Simulation summary

K2GaAlSn4 (No. 4); r²SCAN; magnetization M 0.00 μB per atom
Y2ScN3 (No. 164); Boltzmann equation in the hybrid HSE06; relative coherence contribution to the lattice thermal conductivity at 300 K (HSE06) 4.00 %; ratio of κL along the most conductive direction to that along the least conductive at 300 K (Boltzmann transport, HSE06) 1.06; min. principal κL (300 K, BTE, HSE06) 11.97 W/m·K; average frequency-normalised phonon broadening at 300 K at the HSE06 level 2.0 %; average κL at 300 K (HSE06, BTE) 12.48 W/m·K
(10-11) Sc4Hf2Tc3Al3 surface (No. 164); r²SCAN; work function Φ 3.68 eV
Re4CN (No. 187); r2SCAN, with independent particles; film extinction coefficient at 365 nm 2.64; refractive index n of the film at 365 nm 4.20
NaSc2Se3 (No. 164), spin-orbit: if heavy; r²SCAN; phonon-limited resistivity along the most conductive direction at 300 K 44.86 μΩ-cm; electrical resistivity anisotropy ratio (max/min) 12.39; ρph(77 K) from Ziman's formula (r2SCAN, with any SOC correction) 9.88 μΩ-cm; (1/ρ)(dρ/dT) of the phonon-limited resistivity at 300 K in r2SCAN with any SOC correction 0.362 % per K; r2SCAN Drude scattering time τ of electrons at 300 K, including any SOC correction 9.0 fs; unscreened plasma frequency (r2SCAN, spin-orbit corrected where applicable) 2.90 eV
Pt2SeS (No. 115); r²SCAN; ΔHf -0.42 eV per atom
Rb3KBi4O12 (P4/mmm); r²SCAN; spin polarization P of the electric current (P < 0 for minority spin) 0.00 %; minimum plasma frequency over all directions 2.47 eV; plasma frequency maximized over polarization directions 2.50 eV; ρλ figure of merit 34.1 10⁻¹⁶ Ω m²; minimum ρλ over the transport axes 32.8 10⁻¹⁶ Ω m²; resistivity times electron mean free path along the axis where the product is largest 37.1 10⁻¹⁶ Ω m²
AlSiAs (No. 31); r²SCAN; ΔHf -0.38 eV per atom
Zn3Si2O7 (No. 4); r²SCAN; crystallographic density Dx 4.16 g/cm³; formation energy with respect to competing phases 50 meV per atom; cohesive energy (E_coh) 5.11 eV per atom
Zn2GeO4 (R-3); r²SCAN; ΔHf -1.75 eV per atom
Pb3Sn (No. 194); r2SCAN+rVV10; ΔHf 0.06 eV per atom
K2CdSnTeSeS2 (No. 1); r2SCANh (remark: without LO-TO splitting); highest phonon wavenumber at q = 0 (without LO–TO splitting) 335 cm-1
MgTi3N4 (No. 139); r2SCAN, for the best-conducting or the mean polarisation (remark: above a zero of ε1 at 1.89 eV that is too damped to count); lowest plasmon energy ħω_p (highest-conductivity or averaged polarization) 12.05 eV
AgSbO3 (No. 227); r²SCAN; magnetization M 0.00 μB per atom
Hf2V2O9 (No. 12); r2SCAN+U; mean atomic volume 14.4 Å^3/atom
LiCaPdAgSb2 (R3m); GGA-PBEsol; mean atomic volume 22.4 Å^3/atom
WMo2Se2S4 (Cmcm); full matrix elements in PBEsol, on HSE06's bands; hole mobility μh (full matrix elements) 530 cm²/Vs
Sm4Si2O7Te3 (I41/amd); r2SCANh (remark: 4f levels left out); calculated smallest direct gap 2.78 eV; calculated electronic band gap Eg with SOC included 2.65 eV
OsB4 (P42/nmc), temperature: 300; r²SCAN; lattice thermal conductivity along the c axis at 300 K (BTE, r2SCAN) 73.65 W/m·K
FeIr2 (Immm); Meep, on r2SCAN; dense-line contrast of the mask 93.0 %; mask-induced best-focus difference between two pitches 12.9 nm
Sr3Mg2CdZn3Sb6 (No. 157); r²SCAN; magnetization M 0.00 μB per atom
(301) AgNiVO4 surface (No. 62); r2SCAN+U; specific surface energy 0.86 J/m^2
CdPdO3 (R-3); r2SCAN+rVV10; shear modulus 46 GPa; Young's modulus E 125 GPa
AgGa2Ge2As5 (No. 5); r²SCAN; mean atomic volume 23.4 Å^3/atom